{"formula": "ordered HgPbTe1.5Se0.5", "sg": "Fmm2", "xc": "DFT (LDA)", "remark": "doubtful: it includes the strain energy of another functional's geometry", "enthalpy of mixing ΔH_mix from the P-4m2 end members HgPbSe2 and HgPbTe2 [meV per atom]": -0.543}